With PBEsol+DMFT, we obtain for MnNiPt6 [No. 139] a maximum dynamically screened moment of a d shell in the paramagnetic state of 3.870 μ_B and an instantaneous d-shell moment (maximum over sites) of 3.995 μ_B.